First-principles data

1. α-gallium mononitride, F interstitial defect (F<sub>i</sub>), net spin moment: 1 μB for charge 0, 0 μB for charge -1: HISS + one-dimensional multiphonon theory with HSE06 coupling (remark: one charge is never the lowest (negative U); from an extrapolated curve; other routes probably dominate; such values missed their lab check badly, and real capture can be far faster) direct multiphonon-emission cross section for valence-band hole capture at 300 K, q = -1 1.4e-17 cm²
2. β-Si3N4 (P63/m), Si on N's site next to a vacancy of N, on the N site with 3 Si neighbours at a mean 1.74 Å and the N site with 3 Si neighbours at a mean 1.74 Å, net spin 0 μB at charge -2 and 1 μB at charge -3: DD-r2SCAN + one-dimensional multiphonon theory with HSE06 coupling (remark: the repulsion is overstated; such values missed their lab check badly, and real capture can be far faster) direct nonradiative multiphonon electron capture cross section at T = 300 K, initial charge state -2 1.8e-19 cm²
3. diamond cubic elemental silicon (Fd-3m), N substitutional (NSi), net spin moment: 1 μB for charge 0, 0 μB for charge -1: DD-r2SCAN + one-dimensional multiphonon theory with HSE06 coupling (remark: from an extrapolated curve; other routes probably dominate; such values missed their lab check badly, and real capture can be far faster) direct multiphonon-emission cross section for valence-band hole capture at 300 K, q = -1 9.1e-19 cm²
4. alpha-quartz silicon(IV) oxide (P3<sub>2</sub>21), H–Hf defect pair (H<sub>i</sub>–Hf<sub>Si</sub>), net spin moment: 0 μB for charge +1, 1 μB for charge 0: HSE06 + one-dimensional multiphonon theory (remark: one charge is never the lowest (negative U); from an extrapolated curve; near or past the s-wave limit, so it only shows fast capture; depends on where the coupling is taken; such values missed their lab check badly, and real capture can be far faster) direct nonradiative multiphonon electron capture cross section at T = 300 K, initial charge state +1 8.5e-13 cm², direct nonradiative multiphonon electron capture cross section at T = 150 K, initial charge state +1 1.3e-12 cm², direct nonradiative multiphonon electron capture cross section at T = 450 K, initial charge state +1 7.3e-13 cm², direct multiphonon electron capture coefficient at 300 K for the defect in charge state +1 1.4e-05 cm³/s, apparent activation energy for thermally activated electron capture, from σ<sub>n</sub>(T) near 300 K, capture at charge +1 -0.01 eV